Calculations on a Ga atom (bonded to 4 O; 3.84 Å from the defect) at interstitial H (charge -1; as H on metal; nearest metals Zn at 1.8 Å, Zn at 2.0 Å, Ga at 2.0 Å, Ga at 2.8 Å and Zn at 3.1 Å) in a-InGaZnO₄ (cooling rate 3 K/ps) with HSE06 on r2SCAN geometries (remark: such values missed their lab check; a learned potential made the glass; usually not the lowest form at this charge; the sign means little, as η is near 1) yield a gallium-71 quadrupolar coupling C_Q of -25.1 MHz.